crystal  space group  system  expt.  theory  remark  result
monoclinic ordered Mg0.25Zn0.75WO4  No. 3  neutral Zn antisite on the W site (Zn_W) (site 1 of 3), 24-site supercell  -  GGA-PBEsol  -  calculated widest gap near the Fermi level 2.614 eV; calculated gap between filled and empty levels 0.000 eV
orthorhombic ordered Sn0.25Ge0.75O2  No. 65  -  -  r²SCAN  -  calculated widest gap near the Fermi level 1.994 eV; calculated gap between filled and empty levels 1.994 eV
NiAl2O4  Imma  neutral Al vacancy (6-fold site), 28-atom cell  undoped NiAl2O4 (spinel, Fd-3m): optical gap = 3.34 eV (ceramic, 298 K, UV-Vis absorption)  r²SCAN  -  calculated widest gap near the Fermi level 0.751 eV; calculated gap between filled and empty levels 0.000 eV
CsCOF3  P21/c  -  -  HSE12  -  calculated widest gap near the Fermi level 8.283 eV; calculated gap between filled and empty levels 8.283 eV
Al2SSe2  Imm2  neutral S vacancy, 45-atom cell  -  CAM-B3LYP  -  calculated widest gap near the Fermi level 6.225 eV; calculated gap between filled and empty levels 6.225 eV
CdAs2  I4122  Na substituting for Cd, 1 in 8  undoped CdAs2 (I4122): band gap = 1.0 eV (approximate value, crystalline)  rSCAN  -  calculated widest gap near the Fermi level 0.759 eV; calculated gap between filled and empty levels 0.000 eV
monoclinic ordered Ga2Se1.5Te1.5  No. 8  neutral Se antisite on the Te site (Se_Te) (site 2 of 3), 30-site supercell  -  HSE  -  calculated widest gap near the Fermi level 1.596 eV; calculated gap between filled and empty levels 1.596 eV
tetragonal aluminum sulfide (Al2S3)  No. 109  neutral Al antisite on the S site (Al_S) (2-fold site), 40-site supercell  undoped Al2S3 (wurtzite): band gap = 4.1 eV (298 K)  r²SCAN  -  calculated widest gap near the Fermi level 1.355 eV; calculated gap between filled and empty levels 1.355 eV
MgCd3S4  P3m1  -  -  rMS-RPBEl  -  calculated widest gap near the Fermi level 1.932 eV; calculated gap between filled and empty levels 1.932 eV
trigonal ordered Rb0.5K2.5P  No. 156  Ge-for-P substitution (Ge_P) (next to 8 K and 3 Rb), 1/6 substitution  -  r2SCANh  doubtful  calculated widest gap near the Fermi level 0.202 eV; calculated gap between filled and empty levels 0.202 eV
YPb2SbO6  C2/m  -  -  evGW0@PBEsol  -  calculated widest gap near the Fermi level 3.057 eV; calculated gap between filled and empty levels 3.057 eV
Ga7AlTe3Se5  P3m1  Cl substituting for Se (site 2 of 5), 1 in 15  -  DD-r2SCANH  doubtful  calculated widest gap near the Fermi level 0.714 eV; net spin moment of the cell 1 μB
tetragonal ordered In0.25Al0.75P  No. 115  -  -  GGA-PBEsol  -  calculated widest gap near the Fermi level 1.435 eV; calculated gap between filled and empty levels 1.435 eV
monoclinic BaH4O2I2  No. 15  S-for-I substitution (S_I), 1/8 substitution  -  HSE  -  calculated widest gap near the Fermi level 2.648 eV; calculated gap between filled and empty levels 1.947 eV; net spin moment of the cell 1 μB
c-zirconium(IV) nitride  No. 220  Rh-for-Zr substitution (Rh_Zr), Rh doping level: 8.33%  undoped Zr3N4 (cubic Th3P4 type, I-43d): band gap = 1.6 eV (direct; spectroscopy combined with theory, soft X-ray spectroscopy)  mBJ  -  calculated widest gap near the Fermi level 1.028 eV; calculated gap between filled and empty levels 0.000 eV
tetragonal Cu2Sr5O8  No. 139  neutral N in an interstitial position (N_i), 45-site supercell  -  HSE  -  calculated widest gap near the Fermi level 1.488 eV; calculated gap between filled and empty levels 1.488 eV; net spin moment of the cell 1 μB; largest spin moment on one atom 0.599 μB